HISS predicts that an O vacancy near the interface between monoclinic ZrO2(001) and amorphous SiO2, ZrO2 on top (2-coordinated site (all Si) in amorphous SiO2, 1.9 Å away from interface 2) (remark: one site in one model; a metastable level in HSE06; not converged with the cell's size; the same calculation in HSE06 missed its lab check) has a transition level above valence band of monoclinic ZrO2 (+2/+1) of 5.15 eV.